Simulation summary

HSE06 hybrid DFT predicts that a Si dangling bond with three Si back-bonds near the SiO2/Si0.75Ge0.25(001) interface, the Si0.75Ge0.25 strained to Si (located in Si0.75Ge0.25, interface 2 at a distance of 0.8 Å) (remark: one site in one model; one charge is only metastable; this method failed its lab check on Si and SiC) has an ε(+1/0) − E_VBM, Si0.75Ge0.25 of -0.31 eV.
TASK gives a Si vacancy close to the interface of a Si0.75Ge0.25 epilayer pseudomorphically strained to Si(001) (7.6 Å into Si0.75Ge0.25 from interface no. 1, site having 1 Ge and 3 Si atoms as bonding partners) (remark: one site in one model; one charge is only metastable; the same calculation in HSE06 missed its lab check) an ε(+2/+1) − E_VBM, Si0.75Ge0.25 of -0.28 eV and an ε(+1/0) − E_VBM, Si0.75Ge0.25 of -0.28 eV.
HSE06 hybrid DFT predicts that a Si dangling bond (backed by two Ge and one Si) with Al in place of the Si near the interface of HfO2/SiO2 on Si0.75Ge0.25(001) strained to Si (depth 0.6 Å in Si0.75Ge0.25, interface 4 = lower (001) Si0.75Ge0.25 face meeting SiO2) (remark: one site in one model; one charge is only metastable; this method missed its lab check) has an ε(0/-1) − E_VBM, Si0.75Ge0.25 of 1.09 eV.